First-principles data

[ωB97M-V//ωB97X-D3(BJ)] gaseous MoCl3(NCMe)⁻, triplet, rearranged, anion of: (acetonitrile)trichloromolybdenum: ΔE_elec (quintet − triplet) = 0.19 eV